1. low quartz (silicon(IV) oxide), O–O complex (O_{i}–O_{i}), C1-symmetric defect with net charge 0: RPBE at r²SCAN's lattice bond length r(O–O) in the defect center 1.218 angstrom
2. non-crystalline Si3N4 functionalized with NH2 at 4.3 groups/nm² and NH at 4.3 groups/nm², O atom (bonded to O, and to Si of the surface) of intact adsorbed O3, θ = 0.86 nm⁻²: r²SCAN+rVV10 (remark: one small patch, and a learned potential made the glass; the surface is metastable, as it has a lower form; at best metastable, as a reacted form is lower) O–O bond length 1.39 angstrom, oxygen–silicon bond distance to the surface 1.79 angstrom, perpendicular height above the outermost heavy atom of the adsorbate-free substrate -0.3 angstrom
3. indium gallium zinc oxide (P2/m, No. 10), O–Hf complex (O_{i}–Hf_{In}), Ga and Zn arranged in rows, +1 charge state, slightly distorted from Cs to C1 symmetry: r2SCAN bond length r(O–O) in the defect center 1.452 angstrom, total magnetic moment (spin contribution) 0 μ_B
4. amorphous HfO2 bearing 6.7 OH groups per square nanometer, O atom (bonded to O and 2 Hf of the surface) of adsorbed atomic O, θ = 0.84 nm⁻²: r²SCAN+rVV10 (remark: one small patch, and a learned potential made the glass; a bond of the surface opens) length of the O–O bond to the surface 1.47 angstrom, shortest adsorbate–surface O–Hf distance 2.15 angstrom, O-Hf bond length to surface (max) 2.18 angstrom, perpendicular height above the outermost heavy atom of the adsorbate-free substrate -2.2 angstrom
5. alpha-aluminium oxide (R-3c, No. 167), native O interstitial (O_{i}), C1-symmetric defect with net charge +1: RPBE at r²SCAN's lattice bond length r(O–O) in the defect center 1.381 angstrom
6. monoclinic zirconium oxide (P2_1/c, No. 14), O–Si complex (O_{i}–Si_{Zr}), q = 0, 3-coordinate O site, point group C1: HSE06 at r²SCAN's lattice (remark: the structure may be metastable in r2SCAN) bond length r(O–O) in the defect center 1.422 angstrom, smallest bond length r(Si–O) at the defect centre 1.656 angstrom